Computed values

| compound | case | theory | work function [eV] |
|---|---|---|---|
| TaNbC₂ | (10-10)-oriented film, thickness ≈ 8 Å, Ge substituted for the outermost C | GGA-PBEsol | 5.07 |